DFT results

hexagonal barium titanium sulfide (No. 194), holes | r2SCAN + SOC (remark: The undoped crystal's own electrons and holes change the coefficient by 10 μV/K or more up to 10²⁰ per cm³ at 300 K, up to 10²⁰ at 600 K and up to 10²¹ at 900 K, and the second set's often at heavier doping and lower temperature too. Those values, of which some even have their sign reversed, hang on the overlap, and on giving electrons and holes the same relaxation time. r2SCAN can close a real gap. HSE06 gives these bands a gap of 0.17 eV) | thermopower at 300 K for a doping level of 1e+18 cm⁻³ -2 μV/K | thermopower at 300 K for a doping level of 1e+19 cm⁻³ 10 μV/K | thermopower at 300 K for a doping level of 1e+20 cm⁻³ 65 μV/K | thermopower at 300 K for a doping level of 1e+21 cm⁻³ 76 μV/K
sodium aluminum arsenide Na$_{3}$AlAs$_{2}$ (No. 72), holes | r2SCAN + SOC | thermopower at 300 K for a doping level of 1e+18 cm⁻³ 674 μV/K | thermopower at 300 K for a doping level of 1e+19 cm⁻³ 476 μV/K | thermopower at 300 K for a doping level of 1e+20 cm⁻³ 280 μV/K | thermopower at 300 K for a doping level of 1e+21 cm⁻³ 101 μV/K
thorium triselenide (No. 11), holes | r2SCAN + SOC (remark: The undoped crystal's own electrons and holes change the coefficient by 10 μV/K or more up to 10¹⁸ per cm³ at 900 K, and the second set's often at heavier doping and lower temperature too. Those values hang on the gap, and on giving electrons and holes the same relaxation time. r2SCAN usually makes a gap too narrow. HSE06 gives these bands a gap of 2.04 eV) | thermopower at 300 K for a doping level of 1e+18 cm⁻³ 659 μV/K | thermopower at 300 K for a doping level of 1e+19 cm⁻³ 461 μV/K | thermopower at 300 K for a doping level of 1e+20 cm⁻³ 265 μV/K | thermopower at 300 K for a doping level of 1e+21 cm⁻³ 93 μV/K
aluminum vanadate (No. 20), electron carriers | r2SCAN + SOC | thermopower at 300 K for a doping level of 1e+18 cm⁻³ -750 μV/K | thermopower at 300 K for a doping level of 1e+19 cm⁻³ -552 μV/K | thermopower at 300 K for a doping level of 1e+20 cm⁻³ -354 μV/K | thermopower at 300 K for a doping level of 1e+21 cm⁻³ -168 μV/K
monoclinic C6H8AgN3O2 (P21, #4), free holes | HSE06 + SOC (remark: The holes are so heavy that they may hop rather than move in bands, which the calculation assumes) | thermopower at 300 K for a doping level of 1e+18 cm⁻³ 707 μV/K | thermopower at 300 K for a doping level of 1e+19 cm⁻³ 509 μV/K | thermopower at 300 K for a doping level of 1e+20 cm⁻³ 311 μV/K | thermopower at 300 K for a doping level of 1e+21 cm⁻³ 120 μV/K
In4B6O15 (R3), holes | HSE06 + SOC | thermopower at 300 K for a doping level of 1e+18 cm⁻³ 685 μV/K | thermopower at 300 K for a doping level of 1e+19 cm⁻³ 487 μV/K | thermopower at 300 K for a doping level of 1e+20 cm⁻³ 290 μV/K | thermopower at 300 K for a doping level of 1e+21 cm⁻³ 99 μV/K
Mg5TeSe4 (I-4m2), holes | r2SCAN + SOC | thermopower at 300 K for a doping level of 1e+18 cm⁻³ 640 μV/K | thermopower at 300 K for a doping level of 1e+19 cm⁻³ 442 μV/K | thermopower at 300 K for a doping level of 1e+20 cm⁻³ 247 μV/K | thermopower at 300 K for a doping level of 1e+21 cm⁻³ 67 μV/K
lanthanum gallium selenide La$_{5}$GaSe$_{8}$ (No. 82), electron carriers | r2SCAN + SOC | thermopower at 300 K for a doping level of 1e+18 cm⁻³ -453 μV/K | thermopower at 300 K for a doping level of 1e+19 cm⁻³ -260 μV/K | thermopower at 300 K for a doping level of 1e+20 cm⁻³ -102 μV/K | thermopower at 300 K for a doping level of 1e+21 cm⁻³ -62 μV/K